Calculated properties

With r²SCAN, we obtain for NiCuAl3 (P-3m1, no. 164) an energy liberated by reaction with solid Al of 0.00 eV per Al atom and a first-step mass gain due to Al uptake of 0.0 %.

Calculations on DyB2C (P42/mbc) with r²SCAN yield an energy liberated by reaction with solid Al of 0.36 eV per Al atom and a first-step mass gain due to Al uptake of 18.3 %.

Calculations on YGa2 (P42/mmc) with r²SCAN yield an energy liberated by reaction with solid Al of 0.00 eV per Al atom and a first-step mass gain due to Al uptake of 0.0 %.